Crystal; Space group; Case; Method; Remark; Result
reaction MoH₂* + H* → MoH* + H₂* on the Mo(321) surface; -; -; harmonic transition-state theory on optB88-vdW//rev-vdW-DF2; "the same calculation in rev-vdW-DF2 missed its lab check on barriers; only an estimate, as no saddle converged"; "log10 of the forward rate constant in s⁻¹ (200 °C, per site at unit coverages) 1.9; log10 of the forward rate constant in s⁻¹ (300 °C, per site at unit coverages) 4.1; log10 of the forward rate constant in s⁻¹ (400 °C, per site at unit coverages) 5.6; log10 of the backward rate constant in s⁻¹ (300 °C, per site at unit coverages) 12.1"
Co(CO)(a) → Co(a) + CO(a) on the (100) face of CoSi exposing both Co and Si; -; -; harmonic transition-state theory on optB88-vdW//rev-vdW-DF2; "the same calculation in rev-vdW-DF2 missed its lab check on barriers; no saddle, as the path falls straight to the products"; "log10 of the forward rate constant in s⁻¹ (200 °C) 7.9; log10 of the forward rate constant in s⁻¹ (300 °C) 8.6; log10 of the forward rate constant in s⁻¹ (400 °C) 9.1; log10 of the backward rate constant in s⁻¹ (300 °C, per site at unit coverages) 9.2"
the gas-phase dissociation GeMe2(OMe)⁺ → GeMe(OMe)⁺ + CH3; -; -; ωB97M-V//ωB97X-D3(BJ); not checked against measurements; dissociation energy at 0 K 3.43 eV
the gas-phase dissociative electron attachment e⁻ + Ti(vinyl)(OMe)3 → Ti(OMe)3 + C2H3⁻; -; -; PBE0-D3(BJ)//ωB97X-D3(BJ); not checked against measurements; thermochemical threshold energy at 0 K 2.15 eV
Cu (copper); #225; random distribution of interstitial carbon, 5.8 per 100 lattice sites; DFT-PBEsol; -; "typical distance from C to the nearest C 3.38 Å; typical distance from C to the nearest Cu 1.88 Å; typical distance from Cu to the nearest Cu 2.49 Å"
gas-phase dissociative electron attachment e⁻ + MoCpMe(CO)3 → MoMe(CO)3⁻ + Cp; -; -; B2GP-PLYP-D3(BJ)//ωB97X-D3(BJ); not checked against measurements; thermochemical threshold energy at 0 K 1.42 eV
4H-carborundum; -; H-N pair (Hᵢ–Nᵢ), 4H polytype, charge 0, Cs symmetry, local vibrational mode: the 7th highest of 8, in a phonon gap; DFT (r2SCAN); its lab check passed, but had no case like this; isotope shift of the harmonic wavenumber (¹⁵N in place of ¹⁴N at the defect's N) -2.2 cm-1
antipolar orthorhombic (Pbca) Hf0.5Zr0.5O2 with Y on 3.12% of the cation sites, Gd on 3.12% of the cation sites and compensating vacancies on 1.56% of the O sites; -; stress-free, one quasi-random Hf15Zr15YGdO63 cell; r2SCAN+rVV10; -; "mean Bader charge of Y 2.25 e; mean Bader charge of Hf 2.73 e; mean Bader charge of Zr 2.69 e; mean Bader charge of Gd 2.18 e; mean Bader charge of O -1.36 e"